Computed values

compound & space group & case & functional & remark & result \\
\hline
ordered Nb$_{0.125}$Ta$_{0.875}$ & #123 & - & HSE06 hybrid DFT & - & calculated band gap 0.00 eV \\
AlGa$_{2}$In$_{2}$P$_{5}$ & #44 & - & r2SCAN meta-GGA & - & lowest optical phonon at the zone centre (negative if imaginary) 64.39 cm⁻¹ \\
Na3LiCl3Br & P4/mmm & - & LDA (VWN) & - & hole mass (harmonic mean over directions) 1.149 m_e \\
NiCoGe2Si2 & R3m & - & r2SCAN+rVV10 & - & density of states within about 0.2 eV of the Fermi level 0.189 states/eV per atom \\
Al$_{3}$GaInAs$_{5}$ & #160 & - & r2SCAN meta-GGA & - & density 4.443 g/cm³; mean distance to the nearest neighbour 2.470 Å; lattice constant a 4.071 Å; lattice constant c 50.01 Å; mean distance from the As site to its 4 nearest neighbours 2.497 Å \\
Co$_{10}$VNb & #12 & - & r2SCAN meta-GGA & doubtful & density 8.915 g/cm³; mean distance to the nearest neighbour 2.460 Å; lattice constant a 7.065 Å; lattice constant b 7.104 Å; lattice constant c 5.721 Å; β of the conventional cell 107.9 ° \\
Zn$_{3}$BeSe$_{3}$Te & #25 & - & HSE06 hybrid DFT & - & calculated smallest direct gap 2.312 eV \\
GaNaFr$_{2}$Cl$_{5}$F & #107 & strained +5.4% in shear between [110] and [001] & DFT (PBEsol) & without LO-TO splitting & highest zone-center phonon 440 cm-1 \\
InAl$_{2}$As$_{2}$Bi & #156 & - & PBEsol0 & - & calculated smallest direct gap 0.824 eV \\
AgScSSe & #160 & - & GAM & without LO-TO splitting & highest zone-center phonon 299 cm-1 \\
Fe2AlGaGe2 & P4mm & - & vdW-DF3-opt1 & - & volume 14.1 Å³/atom \\
Sr$_{4}$SbTe$_{2}$Cl & #139 & - & PET-MAD-S 1.6 (machine-learned potential) & - & formation energy -1.96 eV/atom \\